surface step CH2CHC(O)CHCCHC* + O* → CHCHC(O)CHCCHC* + OH* on the (0001) face of ruthenium
functional: rev-vdW-DF2
remark: this method missed its lab check
activation energy relative to the separately adsorbed reactants: 1.58 eV

surface step IrF* + H* → Ir* + HF* on an Ir(211) surface
functional: rev-vdW-DF2
remark: this method missed its lab check; the saddle is only one stage's, and another may be higher; DFT didn't follow the whole path
activation energy relative to the separately adsorbed reactants: 1.29 eV

surface step C2H2* + O* → CHC* + OH* on the (321) face of molybdenum
functional: optB88-vdW//rev-vdW-DF2
remark: the same calculation in rev-vdW-DF2 missed its lab check
activation energy relative to the separately adsorbed reactants: 1.48 eV

reaction Rh(acac)3* + H* → Rh(acac)2* + Hacac* on Rh(111) precovered with 5.1 H per nm², 1.57 nm² cell, Hacac: acetylacetone (enol), acac: acetylacetonate
functional: r2SCAN+rVV10//rev-vdW-DF2
remark: the same calculation in rev-vdW-DF2 missed its lab check on clean surfaces' barriers; the energy of spin polarization is rev-vdW-DF2's; the barrier may be too low, as DFT didn't follow the whole path; DFT didn't follow the whole path; the slab's lower magnetic state isn't used
activation energy relative to the separately adsorbed reactants: 1.69 eV

reaction Ti(CH3)CpCl2* + H* → TiCpCl2* + CH4* on Al-terminated γ-TiAl(110)
functional: r2SCAN+rVV10//rev-vdW-DF2
remark: the same calculation in rev-vdW-DF2 missed its lab check; the barrier may be far too high, as the path may not begin at the reactant's lowest pose; the slab's lower magnetic state isn't used
activation energy relative to the separately adsorbed reactants: 1.59 eV

the reaction WCl6* + Al* → WCl5* + AlCl* on W(110)
functional: r2SCAN+rVV10//rev-vdW-DF2
remark: the same calculation in rev-vdW-DF2 missed its lab check; a lower minimum lies just before the saddle; the saddle is mainly another motion than the bond's breaking; further bonds break past the saddle
activation energy relative to the separately adsorbed reactants: 0.02 eV